Simulation summary

With r²SCAN+rVV10//rev-vdW-DF2, we obtain for the reaction Rh(CH3C(O)CHC(CH2)O)(acac)2* → Rh(acac)2* + CH3C(O)CHC(CH2)O* on Rh(111) precovered with 15.9 Si per nm² (1.57 nm² cell, acac: acetylacetonate) (remark: the same calculation in rev-vdW-DF2 missed its lab check on clean surfaces' barriers; the saddle has no imaginary mode on a rigid slab; the saddle is mainly another motion than the bond's breaking; the slab's lower magnetic state isn't used) a barrier height from the adsorbed reactant to the transition state of 0.09 eV and an activation energy of the reverse reaction from the separately adsorbed products of 2.69 eV.
With RPBE//rev-vdW-DF2, we obtain for the reaction Ru(PhEt)(chd)* → Ru(chd)* + PhEt* on Ru(0001) precovered with 0.6 PhEt per nm² (1.59 nm² cell, PhEt: ethylbenzene, chd: 1,3-cyclohexadiene) (remark: DFT didn't follow the whole path; the reactant is unbound in this method, so this means little) a barrier height from the adsorbed reactant to the transition state of 1.33 eV.
With optB88-vdW//rev-vdW-DF2, we obtain for CHNH* → CNH* + H* on Mo(111) (remark: the same calculation in rev-vdW-DF2 missed its lab check) a barrier height from the adsorbed reactant to the transition state of 0.37 eV.
With r²SCAN+rVV10//rev-vdW-DF2, we obtain for CH3CN* → CH2CN* + H* on Ni(111) (remark: the same calculation in rev-vdW-DF2 missed its lab check) a barrier height from the adsorbed reactant to the transition state of 0.99 eV and an E_TS relative to the gas-phase reactant of -0.80 eV.
Calculations on splitting of SiHOC(CH3)(CHC(CH3)(O))* on Ir(111) into co-product adsorbates acetylacetonate (acac*) and SiH* (acac: acetylacetonate) with RPBE//rev-vdW-DF2 yield a barrier height from the adsorbed reactant to the transition state of 0.63 eV.